Calculated properties

We ran r²SCAN+rVV10 on SrBiSb (Cmcm) and found that its formation energy is -0.8 eV/atom.

We ran r2SCAN on La4Mg3Sn (R-3m) and found that its formation energy is -0.3 eV/atom.

We ran r²SCAN+rVV10 on Hf₄CN (Cmmm, No. 65) and found that its formation energy is -1.1 eV/atom.

We ran r2SCAN on ZnAlPSe (R3m, No. 160) and found that its formation energy is -0.8 eV/atom.

We ran r2SCAN on Ti₂NbSn (Fm3̄m, No. 225) and found that its formation energy is -0.3 eV/atom.

When glaserite-type Na₃Fe(PO₄)₂ is calculated with r²SCAN+U, the formation energy is -2.4 eV/atom.

We ran r2SCAN on MnNiSi₂ (P2₁/m, No. 11) and found that its formation energy is -0.3 eV/atom.

When BaOs₄Sb₁₂ (Im3̄, No. 204) is calculated with r2SCAN, the formation energy is -0.2 eV/atom.

When Mn3GaC (Pm-3m) is calculated with r2SCAN, the formation energy is -0.2 eV/atom.

We ran HSE06 on Ag₃FeV₂O₈ (C2/c, No. 15) and found that its formation energy is -1.6 eV/atom.

We ran r2SCAN on Sr₄CaAl₉ (R3̄m, No. 166) and found that its formation energy is -0.3 eV/atom.

We ran r²SCANh on Ca₃Zn₃Te₂O₁₂ (Ia3̄d, No. 230) and found that its formation energy is -2.1 eV/atom.

When LiSiS₂ (P2/m, No. 10) is calculated with HSE06, the formation energy is -1.0 eV/atom.

We ran r2SCAN on NaLiMgS2 (P3m1) and found that its formation energy is -1.5 eV/atom.

We ran r²SCAN+rVV10 on Hg₂Tl₇ (C2/m, No. 12) and found that its formation energy is 0.0 eV/atom.

We ran HSE06 on Al₅C₃N (P6₃/mmc, No. 194) and found that its formation energy is -0.4 eV/atom.

When Y2TeS (R3m) is calculated with r²SCAN+rVV10, the formation energy is -2.0 eV/atom.

When Ca₄In₃Ge₄ (C2/m, No. 12) is calculated with r²SCAN+rVV10, the formation energy is -0.6 eV/atom.

We ran r2SCAN on Mn₅Al (C2/m, No. 12) and found that its formation energy is -0.1 eV/atom.

We ran r²SCANh on Al₄GeS₇ (Pmn2₁, No. 31) and found that its formation energy is -1.1 eV/atom.

When K₂PtSe₂ (Immm, No. 71) is calculated with r²SCAN+rVV10, the formation energy is -1.1 eV/atom.

We ran r2SCAN on chromium (Pm3̄n, No. 223) and found that its formation energy is 0.4 eV/atom.

We ran r2SCAN on Sc₃Pd₅ (Cmcm, No. 63) and found that its formation energy is -0.9 eV/atom.

When ZnAl4As4Se (R3m) is calculated with r2SCAN, the formation energy is -0.7 eV/atom.